Calculated properties

Q: What does rev-vdW-DF2 give for CH$_3$CHI on Rh(111) (remark: some starts fell apart, so it may be short-lived)?
A: The closest H(ads)–Rh(surf) contact is 1.81 Å, the closest I(ads)–Rh(surf) contact is 2.69 Å, the d$_{max}$(C-H) within the adsorbate is 1.26 Å, the d(C–C) in the adsorbate is 1.41 Å and the intramolecular C–I bond length of the adsorbed species is 2.13 Å.